First-principles data

## FeBaO2 (C2/c)
r²SCAN+U results
D_calc: 5.63 g cm⁻³
energy relative to the most stable decomposition products: 66 meV per atom

## Mn3Fe3BP2 (P-62m)
DFT (r2SCAN) results
D_calc: 6.87 g cm⁻³
cohesive energy of the solid: 4.52 eV atom⁻¹
N(E_F): 0.288 per eV per atom